According to r²SCAN-D4/SMD//B3LYP-D4, the aqueous-phase reaction between S(O)2(OH)(OOH) and SiH(GeH3)3 forming H2SO4 and Si(OH)(GeH3)3 (pure water as a continuum only, non-dissociated solutes at 1 mol/L) (remark: checked against only a few measurements) has a ΔrG(25 °C) of -407.7 kJ/mol.
According to ωB97M-V/C-PCM//B3LYP-D4, the aqueous-phase reaction between H2O2 and GeF3(NH2) forming NH3 and GeF3(OOH) (pure water as a continuum only, non-dissociated solutes at 1 mol/L) (remark: checked against only a few measurements) has a ΔrG(25 °C) of 27.9 kJ/mol.
According to PBE0-D3(BJ)/SMD//B3LYP-D4, the aqueous reaction H3PO4 + Sc(OH)2(OScF2(H2O))(H2O) → ScF2(OP(O)(OH)2)(H2O) + Sc(OH)3(H2O) (pure water as a continuum only, non-dissociated solutes at 1 mol/L) (remark: checked against only a few measurements) has a ΔrG(25 °C) of -7.7 kJ/mol.
According to ωB97M-V/C-PCM//B3LYP-D4, the aqueous-phase reaction between S(O)2(OH)(OOH) and SiH(SiH3)2(OSiH3) forming H2SO4 and Si(OH)(SiH3)2(OSiH3) (pure water as a continuum only, non-dissociated solutes at 1 mol/L) (remark: checked against only a few measurements) has a ΔrG(25 °C) of -449.9 kJ/mol.
According to PBE0-D3(BJ)/SMD//B3LYP-D4, the aqueous-phase reaction between HF and SiH(OH)(GeH3)2 forming SiHF(GeH3)2 and H2O (pure water as a continuum only, non-dissociated solutes at 1 mol/L) (remark: checked against only a few measurements; the continuum hydrates HF too weakly) has a ΔrG(25 °C) of -29.9 kJ/mol.
According to ωB97M-V/SMD//B3LYP-D4, the reaction producing Ga(OH)2(NH2)(H2O) plus GaFCl(OH)(H2O) from Ga(OH)2(NHGaF(OH)(H2O))(H2O) and HCl in aqueous medium (pure water as a continuum only, non-dissociated solutes at 1 mol/L) (remark: checked against only a few measurements) has a ΔrG(25 °C) of -65.8 kJ/mol and an electronic reaction energy ΔE of -58.0 kJ/mol.
At the DLPNO-CCSD(T)/CBS//B3LYP-D4 plus ωB97M-V/SMD solvation level, the aqueous-phase reaction between SiH(CH3)3 and H2O2 forming Si(OH)(CH3)3 and H2O (pure water as a continuum only, non-dissociated solutes at 1 mol/L) (remark: checked against only a few measurements) shows a ΔrG(25 °C) of -446.6 kJ/mol.
At the r²SCAN-D4/SMD//B3LYP-D4 level, the aqueous reaction H3PO4 + AlCl2(SbH2)(H2O) → P(O)(OH)2(OAlCl2(H2O)) + SbH3 (undissociated molecules at 1 mol/L in pure water, no explicit solvent) (remark: checked against only a few measurements) shows a ΔrG(25 °C) of -118.1 kJ/mol.
According to DLPNO-CCSD(T)/CBS//B3LYP-D4 plus ωB97M-V/SMD solvation, the aqueous reaction HCl + ZrF3(OSi(OH)3) → Si(OH)4 + ZrF3Cl (undissociated molecules at 1 mol/L in pure water, no explicit solvent) (remark: checked against only a few measurements) has a ΔrG(25 °C) of -10.6 kJ/mol.
At the ωB97M-V/C-PCM//B3LYP-D4 level, the aqueous reaction SiF3(Ge(GeH3)3) + H2O2 → SiF3(OGe(GeH3)3) + H2O (undissociated molecules at 1 mol/L in pure water, no explicit solvent) (remark: checked against only a few measurements) shows a ΔrG(25 °C) of -447.9 kJ/mol.
According to ωB97M-V/C-PCM//B3LYP-D4, the aqueous reaction HF + H7FO12Si8 (SMILES F[Si]12O[SiH]3O[SiH]4O[SiH]5O[SiH](O3)O[SiH](O[SiH](O5)O[SiH](O4)O1)O2) → H8F2O12Si8 (SMILES O[SiH]1O[SiH]2O[SiH]3O[SiH](O1)O[SiH]1O[SiH](O3)O[SiH](O2)O[Si](F)(F)O1) (pure water as a continuum only, non-dissociated solutes at 1 mol/L) (remark: checked against only a few measurements) has a ΔrG(25 °C) of 3.7 kJ/mol.
According to ωB97M-V/C-PCM//B3LYP-D4, the aqueous-phase reaction between SiH2(CH3)2 and H2O forming SiH(OH)(CH3)2 and H2 (pure water as a continuum only, non-dissociated solutes at 1 mol/L) (remark: checked against only a few measurements) has a ΔrG(25 °C) of -80.2 kJ/mol.
According to ωB97M-V/SMD//B3LYP-D4, the aqueous-phase reaction between HF and Zn(OH)(SeH)(H2O)2 forming ZnF(OH)(H2O)2 and SeH2 (pure water as a continuum only, non-dissociated solutes at 1 mol/L) (remark: checked against only a few measurements; the continuum hydrates HF too weakly) has a ΔrG(25 °C) of 9.9 kJ/mol and an electronic reaction energy ΔE of 23.6 kJ/mol.
At the PBE0-D3(BJ)/SMD//B3LYP-D4 level, the aqueous reaction HOCl + H16Si10 (SMILES [SiH2]1[SiH]2[SiH2][SiH]3[SiH2][SiH]1[SiH2][SiH]([SiH2]2)[SiH2]3) → HCl + H16OSi10 (SMILES O1[SiH2][SiH]2[SiH2][SiH]3[SiH2][SiH]1[SiH2][SiH]([SiH2]2)[SiH2]3) (pure water as a continuum only, non-dissociated solutes at 1 mol/L) (remark: checked against only a few measurements) shows a ΔrG(25 °C) of -354.9 kJ/mol.
At the ωB97M-V/SMD//B3LYP-D4 level, the aqueous reaction HF + H16GeO2Si9 (SMILES O[Si]1(O)[SiH]2[SiH2][SiH]3[SiH2][SiH]([SiH2]2)[SiH2][GeH]1[SiH2]3) → H17FGeO2Si9 (SMILES O[Si](O)(F)[SiH]1[SiH2][SiH]2[SiH2][GeH2][SiH2][SiH]([SiH2]2)[SiH2]1) (pure water as a continuum only, non-dissociated solutes at 1 mol/L) (remark: checked against only a few measurements; the continuum hydrates HF too weakly) shows a ΔrG(25 °C) of -96.2 kJ/mol and an electronic reaction energy ΔE of -129.9 kJ/mol.
According to PBE0-D3(BJ)/SMD//B3LYP-D4, the aqueous-phase reaction between HCl and Cd(OH)(SH)(H2O)2 forming H2S and CdCl(OH)(H2O)2 (pure water as a continuum only, non-dissociated solutes at 1 mol/L) (remark: checked against only a few measurements) has a ΔrG(25 °C) of -42.0 kJ/mol.
At the ωB97M-V/C-PCM//B3LYP-D4 level, the aqueous reaction H3PO4 + [SiF3(OAl(OH)3)]⁻ → SiF3(OP(O)(OH)2) + [Al(OH)4]⁻ (pure water as a continuum only, non-dissociated solutes at 1 mol/L) (remark: checked against only a few measurements) shows a ΔrG(25 °C) of 73.1 kJ/mol.